Calculated properties

Compound & Case & Functional & Remark & Bader charge of the reacting Zn atom at the transition state [e] & Bader charge of the reacting O atom at the transition state [e] & Bader charge of the reacting S atom at the transition state [e] & Bader charge of the reacting F atom at the transition state [e] \\
\hline
wurtzite-phase ZnO (10-10) surface without adsorbates & etch step SF4(g) → F (on 2 Zn) + SF3 (on 1 O) (SF4 breaking its S-F bond), lateral cell size: 1.34 nm² & r²SCAN+rVV10 & the saddle covers only a later part of the step; charges from the smooth valence density & 1.26 & -1.16 & 2.36 & -0.71 \\